Simulation summary

crystal & symmetry & theory & remark & result \\
\hline
Sn$_3$Pb$_3$STe$_5$ & #8 & r2SCAN & - & volume 33.0 Å3/atom \\
Cd$_2$CrAlO$_5$ & #46 & PBE+U & - & volume 12.0 Å3/atom \\
Hf$_4$IrRh$_3$As$_4$ & #215 & rSCAN & doubtful: it includes the strain energy of another functional's geometry & E$_f$ -1.05 eV atom⁻¹ \\
LuWF$_6$ & #225 & PBEsol & - & bulk modulus B 98 GPa \\